Simulation summary

compound & case & theory & remark & result \\
\hline
the reaction H2* → 2 H* on Mo(321) precovered with 10.8 O per nm² & 1.11 nm² cell & optB88-vdW//rev-vdW-DF2 & the same calculation in rev-vdW-DF2 missed its lab check on clean surfaces' barriers & intrinsic activation energy of the surface step, from the adsorbed reactant 0.27 eV \\
reaction AlH3(N(CH3)3)* → AlH3* + N(CH3)3* on Ir(111) precovered with 1.9 hfac per nm² & 1.61 nm² cell, hfac: hexafluoroacetylacetonate & rev-vdW-DF2 & this method missed its lab check on clean surfaces' barriers; it may split as it lands; the barrier may be too high, as the path starts above the reactants' lowest state; only an estimate, as no saddle converged; further bonds break past the saddle & intrinsic activation energy of the surface step, from the adsorbed reactant 2.33 eV \\
dissociation of adsorbed N$_{2}$H$_{4}$ into 2 adsorbed NH$_{2}$ on Rh(111) at a Cp precoverage of 1.3 nm⁻² & surface cell area 1.57 nm² & rev-vdW-DF2 & this method missed its lab check on clean surfaces' barriers & intrinsic activation energy of the surface step, from the adsorbed reactant 0.33 eV; reverse activation barrier from the separately adsorbed products 1.72 eV \\
bond-breaking step SiICH₃* → CH₃* + SiI* on the Mo/Si-terminated (110) slab of tetragonal MoSi₂ & - & RPBE//rev-vdW-DF2 & - & intrinsic activation energy of the surface step, from the adsorbed reactant 1.92 eV \\
splitting of surface-bound Ta(CH₃OH)(CH₃O)(NH₂) into surface-bound Ta(CH₃O)(NH₂) and CH₃OH on the nitrogen-terminated (101̄1) face of the epsilon phase of TaN & - & r²SCAN+rVV10//rev-vdW-DF2 & the same calculation in rev-vdW-DF2 missed its lab check & intrinsic activation energy of the surface step, from the adsorbed reactant 0.73 eV \\
Ru(C₆H₆)(chd)* → Ru(C₆H₆)* + chd* on the Ru(101̄5) surface & chd: 1,3-cyclohexadiene & rev-vdW-DF2 & this method missed its lab check; an adsorbate's ring lies on the surface, and has nearly left its metal; the barrier may be too low, as DFT didn't follow the whole path; DFT didn't follow the whole path & intrinsic activation energy of the surface step, from the adsorbed reactant 0.35 eV \\
reaction Cu(Cp)* → Cu(cyclo[CCHCHCHCH])* + H* on Al/Cu-terminated θ-CuAl2(101) & - & r²SCAN+rVV10//rev-vdW-DF2 & the same calculation in rev-vdW-DF2 missed its lab check & intrinsic activation energy of the surface step, from the adsorbed reactant 1.47 eV \\